Calculated properties

transition-state theory on rev-vdW-DF2//r²SCAN+rVV10 predicts that the reaction O-H* + Mo(PhEt)2 → O-Mo(PhEt)(PhEt·H)* (Mo(PhEt)2 = bis(ethylbenzene)molybdenum) at a full inhibitor layer of (dimethylamino)trimethylsilane (bound by SiMe3(NMe2) + H* → SiC3H9* + C2H7N; 2.7 per nm²), less one molecule per cell, on amorphous Al2O3 film surface with an areal OH density of 7.2/nm² (at a gas pressure of 10 Pa, in a 1.11 nm² simulation cell) (remark: not checked against measurements; one patch of a glass that a learned potential made; the slab has a lower form; with estimated vibrations) has a log10 of the reverse rate constant in s⁻¹ at 250 °C of 10.1. harmonic transition-state theory on RPBE//rev-vdW-DF2 gives the reaction Mo(N(CH3)2)4* → Mo(CH3NCH2)(N(CH3)2)3* + H* on Mo(110) precovered with 4.6 NH per nm² (1.75 nm² cell) (remark: may be too fast, as any rise to the separated fragments isn't counted) a decadic logarithm of the reactive sticking coefficient at 300 °C in the absence of blocking by the layer of -16.3. DD-RSH-CAM predicts that the Pt_Zr defect in baddeleyite (ZrO2) has a lowest charge state that is stable of -4 e. RPBE//rev-vdW-DF2 gives SiIOC(CH3)(CHC(CH3)(O)) on CoSi2(111), Si termination (remark: the same calculation in rev-vdW-DF2 missed its lab check) a formation energy, gas references CH4, H2O, SiH4, HI and H2 of 5.35 eV. LAK on r²SCAN geometries predicts that an In atom (bonded to 5 O; to 4 O without the defect; 2.76 Å from the defect) at interstitial H (charge -1; as a hydroxyl; nearest metals In at 2.4 Å, In at 2.5 Å, In at 2.8 Å, In at 2.9 Å and In at 2.9 Å) in amorphous In-Ga-Zn oxide (In:Ga:Zn = 4:1:1) (remark: such values missed their lab check, which had only other elements; a learned potential made the glass; it may ionize in a larger cell; metals trap two of the electrons, and in HSE06 such forms are almost never as stable as charge +1; includes a lasting rearrangement of the glass) has a ¹¹⁵In nuclear quadrupole coupling constant (C_Q) of -126 MHz. ωB97M-V/SMD//B3LYP-D4 gives the aqueous oxidation of the Si-H bond of Si(SiH3)3-H (a cluster model of silicon) by H2O2 with HCl (3 further explicit waters, etchant at 1 mol/L, its parts already together, one-step oxidation) (remark: this method missed its lab check; probably too high, as this functional overestimates saddles with a long O-O bond) a Gibbs energy of activation at 25 °C taken as the largest increase from the reactants or any preceding minimum of 139.1 kJ/mol and a log10 of the pseudo-first-order Eyring rate constant per bond in s⁻¹ at 25 °C and 1 mol/L preassociated etchant of -11.6. ωB97X-D3(BJ) gives gaseous Zn(tBu)2 (name: bis(tert-butyl)zinc) an E_ZPE of 6.586 eV. a collision-limit estimate on PBE0-D3(BJ) gives the gas-phase reaction InMe2(dmp) → InMe2 + dmp (dmp: 3-dimethylaminopropyl) (remark: not checked against measurements) a log10 of the upper limit to the high-pressure-limit rate constant (s⁻¹) at 200 °C of -12.1, a log10 of the upper limit to the high-pressure-limit rate constant (s⁻¹) at 300 °C of -6.3 and a log10 of the upper limit to the high-pressure-limit rate constant (s⁻¹) at 400 °C of -2.3. RPBE//r²SCAN+rVV10 predicts that the reaction O-AlMe(OiPr)* + H → O-AlMe* + iPrOH (ligand's removal by a hydrogen atom; following O-H* + AlMe2(OiPr) → O-AlMe(OiPr)* + CH4; the grafted Al is bonded to one O and one OH of the surface) on α-cristobalite SiO2(101) with 4.9 single Si-OH groups per nm² (1.63 nm² slab cell) (remark: not checked against measurements) has an E_ads before reaction (negative = bound) of 0.09 eV, an overall reaction energy, from separated reactants to separated products of 0.20 eV, an energy of reaction from isolated reactants to adsorbed products, before any product desorbs of 0.23 eV and a ΔE_des of the gaseous product of -0.03 eV. r2SCAN meta-GGA gives an O atom (bonded to 4 In; 3.62 Å from the defect) at an O vacancy holding one H (charge +1; as H on metal; the missing O was bonded to 1 In and 2 Zn; nearest metals Zn at 1.5 Å, Zn at 1.6 Å, In at 2.5 Å, Ga at 2.9 Å and Zn at 3.4 Å) in low-density amorphous structure of InGaZnO4 at 5.53 grams per cubic centimetre (remark: not checked against measurements; a learned potential made the glass; without the cell's charged background, about 0.2 eV higher per unit of positive charge; with the core hole its sign may differ) an initial-state O 1s binding energy relative to the average for oxygen in the defect-free film of -0.01 eV and an initial-state O 1s core-level binding energy shift relative to the same atom in the defect-free structure of 0.12 eV. DFT-LDA gives wurtzite ZnO doped with 66.7% Mg on the cation sites (single-domain (0001) epitaxial film, +2% biaxial strain, alloy modeled by one Mg32Zn16O48 SQS) (remark: not checked against measurements) a piezoelectric stress constant e33 of 2.41 C/m², a piezoelectric stress constant e31 of -0.71 C/m², a piezoelectric stress constant e15 of -0.35 C/m² and a piezoelectric modulus e31,f of a laterally clamped film of -3.56 C/m². DFT (PBEsol) gives AlN (P6_3mc) (B4 structure, fully relaxed (pure) shear in the (10-11)[-12-10] system) (remark: the same calculation in r2SCAN missed its lab check) a theoretical strength in shear τ_th (first local maximum of the Cauchy stress) of 19.6 GPa. r2SCAN meta-GGA predicts that the Sn_As defect in InAs (charge state -1) has an off-centre shift of tin relative to the lattice site of 0.01 Å. r²SCAN molecular dynamics predicts that the recoil ejection of F from the surface of Si(100)-(2×1) with F-saturated dimers (1 F on each dimer Si) (kick 25° from the outward normal at a random open azimuth to the F atom, which has 1 F-Si bond to the surface and is outermost, 1.18 nm² cell at 0 K, one trajectory after a recoil of 7.344 eV) has a maximum restoring force F_max on F of 4.16 eV/Å, a vertical rise Δz of F at maximum force of 0.40 Å, an off-normal flight angle at the point of F escape of 48 degrees, an in-plane kinetic energy of F on leaving the surface of 0.62 eV, a substrate kinetic energy as the fluorine atom escapes from the surface of 0.31 eV and a greatest atomic displacement in the substrate at the instant the recoiling F escapes of 0.56 Å. PBEsol ΔSCF on HSE06 geometries predicts that a Si atom (bonded to 4 C at 1.81 to 1.94 Å; bonded to the added C; 3.3 Å into the 4H-SiC from the interface at the Si face (0001) of 4H-SiC) at interstitial C (charge 0; spin moment 2 μB; 4.2 Å into the 4H-SiC from the interface at the Si face (0001) of 4H-SiC) in a stack of SiO2/4H-SiC structure with polar interfaces (remark: atoms' shifts narrowly missed their lab check; one small model of the interface; the mean of any spin-split line; the frozen core made Si's shifts 12% too large in test molecules) has a Si 2p core-level shift relative to the same atom in the defect-free structure of -0.22 eV. r²SCAN-D4//ωB97X-D3(BJ) gives the gas-phase dissociative electron attachment e⁻ + InMe(AsH3) → InMe⁻ + AsH3 (remark: not checked against measurements) a thermochemical threshold at 0 K of -0.16 eV. r²SCAN+rVV10 predicts that polar orthorhombic (Pca21) HfO2 with Ti on 6.25% of the cation sites ((111)-oriented film at +2% biaxial strain, single Hf30Ti2O64 special quasirandom structure) has an effective coordination number of Ti of 5.5, an average bond length of Ti of 1.990 Å, an effective coordination number of Hf of 6.6, an average bond length of Hf of 2.135 Å, an effective coordination number of O of 3.3 and an average bond length of O of 2.124 Å. RPBE-D3(0) on r²SCAN+rVV10 geometries gives the system of one He atom and a single unsupported 1H-MoS2 sheet without defects (permeation TS) a size of the largest atomic moment that opposes the main one (in its PAW sphere) of 0.17 μB and a size of the largest atomic moment (in its PAW sphere) of 0.17 μB. binary-encounter-Bethe (BEB) theory on Hartree-Fock orbitals with an ωB97M-V threshold gives gaseous AlMePh (name: methyl(phenyl)aluminium) (remark: not checked against measurements) an electron-impact total ionization cross section (TICS) at 8 eV of 0.308 Å², an electron-impact total ionization cross section (TICS) at 10 eV of 0.965 Å², an electron-impact total ionization cross section (TICS) at 12 eV of 2.15 Å², an electron-impact total ionization cross section (TICS) at 15 eV of 4.20 Å², an electron-impact total ionization cross section (TICS) at 20 eV of 8.30 Å² and an electron-impact total ionization cross section (TICS) at 30 eV of 14.0 Å². HSE06-D3//r²SCAN+rVV10 gives WCl5-adsorbed hydroxylated m-HfO2 (-111) surface, 2.3 bridging and 2.3 terminal OH groups/nm² (molecular adsorption, coverage 0.76 nm⁻²) (remark: not checked against measurements; at best metastable, as a reacted form is lower in r2SCAN+rVV10; a bond of the surface opens) an energy of adsorption, negative when adsorption is favorable of -3.59 eV. r²SCAN+rVV10 predicts that the etch step *RhF2 + *F → RhF3(g) (the Rh is an adatom, and takes F from the terrace) on Rh(111) at a terrace loading of 9.1 F/nm² (lateral cell area of 0.99 nm²) (remark: not checked against measurements; its electronic state is in doubt; r2SCAN+rVV10's magnetism here may be an artefact; the open-shell product is less sure) has a ΔE_rxn (to separated products) of 2.50 eV, an energy change on desorption of the gaseous product of 2.57 eV and an energy to desorb the gaseous product from its lowest-energy adsorbed form found of 2.76 eV. PBE0-D3(BJ) gives gaseous SbMeCl2 an interatomic distance between the central antimony atom and the carbon atom of the ligand of 2.136 Å, an interatomic distance between the central antimony atom and the chlorine atom of the ligand of 2.351 Å, an IAO charge on the central Sb of 0.98 e and a net Bader charge on the Sb center of 1.43 e. LAK on r²SCAN geometries gives a Zn atom (bonded to 4 O; 3.49 Å from the defect) at an O vacancy holding two H (charge +2; as one H on metal and a hydroxyl; the missing O was bonded to 1 In, 1 Ga and 2 Zn; nearest metals Zn at 1.8 Å, Zn at 2.0 Å, Ga at 2.2 Å, In at 2.9 Å and Zn at 3.3 Å) in a-InGaZnO (In:Ga:Zn = 2:1:2) (remark: such values missed their lab check; a learned potential made the glass; the sign means little, as η is near 1) a nuclear quadrupole coupling constant C_Q of ⁶⁷Zn of -27.6 MHz. detailed balance with unit sticking on r²SCAN+rVV10//rev-vdW-DF2 predicts that C2H2(ads) on the mixed Ni–Si termination of NiSi(010) (unit cell edges b < a < c) (remark: the same calculation in rev-vdW-DF2 missed its lab check on binding energies) has a log10 of the rate constant for desorption in s⁻¹ at 200 °C of -15.3, a log10 of the rate constant for desorption in s⁻¹ at 300 °C of -9.6 and a log10 of the rate constant for desorption in s⁻¹ at 400 °C of -5.7.